Simulation summary

crystal	space group	case	theory	result
CuOsSc₂	P4/mmm	-	HSEsol	incompressibility 119 GPa
CF₄ phase II	-	under an applied pressure of 4 GPa	rVV10	CBM effective mass 0.65 m_e
O₄RuTa	P2/c	-	SevenNet-l3i5 (machine-learned potential)	mean atomic volume 11.4 Å³ per atom
FeNiP	P-62m	on the lattice of FeNiAs	WC	magnetic moment 0.50 Bohr magnetons per atom